Computed values

Mg5In (Cmmm) was studied in HSE06, where its D(E) averaged from about 0.4 eV below to about 0.4 eV above EF equals 0.385 states/eV per atom. Within PBEsol, a manganese-on-titanium substitution (next to 9 Pd and 5 Ti) in Ti₃Pd₅ (No. 123) (substitution level 1/12) is found to have an energy of substitution of 1.13 eV. Within PBEsol, a neutral C interstitial in W4C3 (R-3m) (28-atom cell) is found to have a D(E) averaged from about 0.4 eV below to about 0.4 eV above EF of 0.475 states/eV per atom. The (100) surface of Ta2NbMo5 (I4/mmm) (9.0 Å film) was studied in HSE06, where its work function φ equals 4.56 eV. the MgCd₂ZnS₄ (11-20) surface (No. 160) (thickness t = 10.0 Å) was studied in HSE06, where its mean nearest-neighbour distance equals 2.408 Å, its extent of the slab's atomic coordinates along the surface normal equals 8.634 Å and its minimum interatomic distance equals 2.256 Å. Within PBEsol, LaPd₄Sn₆ (No. 121) is found to have a formation energy per atom of -0.55 eV/atom. the Na₄HgP₂ (11-20) surface (No. 166) (thickness t = 9.9 Å) was studied in HSE06@PBE, where its theoretical band gap Eg equals 1.46 eV. A chlorine-on-sulfur substitution (site 3 of 4) in Hg₂Zn₃S₄Se (No. 8) (substitution level 1/20) was studied in PET-MAD-S 1.6 (machine-learned potential), where its energy of substitution equals -0.44 eV. Within PBEsol, Ta2Fe7NiRh2 (P21) (middle pair) is found to have a D(E) averaged from about 0.4 eV below to about 0.4 eV above EF of 1.047 states/eV per atom, a spin polarization ratio near the Fermi energy of -5.76 %, a total spin moment per cell of 23.76 Bohr magnetons, a largest local spin magnetic moment μ_spin of 1.812 Bohr magnetons and a defect pairing energy (negative when pairing is favourable) of 0.036 eV. FeCoNi₃ (No. 63) was studied in EAM (force field), where its cell volume per atom equals 11.1 Å3/atom. Within r2SCAN, a scandium-on-tantalum substitution (14-fold site) in Ta₅Al₃ (No. 69) (substitution level 1/20) is found to have a cell parameter a of 9.636 Å, a lattice parameter b of 9.646 Å, a c-axis length of 11.77 Å, a mean distance between the dopant and its 14 nearest neighbours of 3.026 Å and a change in cell volume per atom of 0.837 %. Hg substituting for Au in RhPt6Au (P4/mmm) (1 in 4) was studied in WC (remark: doubtful: it includes the strain energy of another functional's geometry), where its energy of substitution equals -1.04 eV. Nb₅Pt₄Cu (No. 123) was studied in optB86b-vdW, where its D(E) averaged from about 0.4 eV below to about 0.4 eV above EF equals 0.759 states/eV per atom. BaGa₄ (No. 139) was studied in PBEsol (remark: doubtful), where its D(E) averaged from about 0.4 eV below to about 0.4 eV above EF equals 0.258 states/eV per atom. Within r²SCAN+D3(BJ)-ATM+SOC, the Sr₄SnP (101) surface (No. 123) (thickness t = 4.4 Å) (remark: doubtful: it includes the strain energy of another functional's geometry) is found to have a specific surface energy of 0.50 J m-2. Within HSE06, InGa₅Al₄P₆Sb₄ (No. 5) is found to have a cell volume per atom of 24.1 Å3/atom. the MgCdSeTe (11-20) surface (No. 160) (thickness t = 11.0 Å) was studied in HISS+SOC, where its electron affinity (EA) equals 3.40 eV. Within SevenNet-0 (machine-learned potential), a palladium-on-iron substitution (15-fold site) in Fe₅Si₃ (No. 193) (substitution level 1/20) is found to have an energy of substitution of -0.49 eV. A neutral hafnium vacancy in HfZr₂N (No. 36) (32 atoms/cell) was studied in HSE06, where its D(E) averaged from about 0.4 eV below to about 0.4 eV above EF equals 0.518 states/eV per atom. Within PBEsol, the (11-20) surface of ScAu2Zn2Ga (P-3m1) (6.7 Å film) is found to have a D(E) averaged from about 0.2 eV below to about 0.2 eV above EF of 0.468 states/eV per atom. Within r2SCAN, a neutral Mo vacancy (next to 6 Mo and 2 Ti) in TiMo8 (I4/mmm) (27-atom cell) is found to have a D(E) averaged from about 0.4 eV below to about 0.4 eV above EF of 0.677 states/eV per atom. The (001) surface of BaSe3 (Cmcm) (5.8 Å film) was studied in PET-OMAD-S (machine-learned potential), where its specific surface energy equals 0.18 J m-2. Within r2SCAN, Ti4Co2Al5 (P2/m) is found to have a θD from the mean sound velocity of 573.4 K. A silicon-on-mercury substitution in stannite Cu₂HgGeS₄ (No. 121) (substitution level 1/4) was studied in r²SCAN+D3(BJ) (remark: doubtful: the moment doesn't fit the electron count, so bands are partly filled on this k-mesh), where its total spin moment per cell equals 0.667 Bohr magnetons and its largest local spin magnetic moment μ_spin equals 0.065 Bohr magnetons. Within PBEsol+DMFT, the SrAgCrTe₃ (010) surface (No. 11) (thickness t = 4.2 Å) is found to have a max. long-lived d moment (PM state) of 3.626 Bohr magnetons and a highest instantaneous on-site magnetic moment of the d electrons of 3.822 Bohr magnetons. A neutral aluminum vacancy in InGa₂AlP₄ (No. 156) (32 atoms/cell) was studied in HSE12s, where its theoretical largest Eg near the Fermi energy equals 1.365 eV and its theoretical HOMO-LUMO gap equals 0.000 eV. Within PBEsol, a (101) film of VPd3Cu2 (about 13 Å thick ({301} on the underlying tetragonal axes), with Ag for the outermost Cu) is found to have a work function φ of 4.55 eV. Within r2SCAN, the Y₂IrNi (010) surface (No. 11) (thickness t = 8.1 Å) is found to have a specific surface energy of 1.51 J m-2. Within PBEsol, a neutral tellurium vacancy in Zr₂BTe (No. 194) (32 atoms/cell) is found to have a D(E) averaged from about 0.4 eV below to about 0.4 eV above EF of 0.519 states/eV per atom. Within LDA, Nb₄SnSe₈ (No. 216) is found to have a theoretical band gap Eg of 0.00 eV. Within r2SCAN, CaMg₂LaAg₄ (No. 166) is found to have a cell parameter a of 5.096 Å and a c-axis length of 24.26 Å. the Y₂Pd₂Au (100) surface (No. 127) (thickness t = 11.1 Å) was studied in rMS-RPBEl (remark: doubtful), where its D(E) averaged from about 0.2 eV below to about 0.2 eV above EF equals 0.574 states/eV per atom.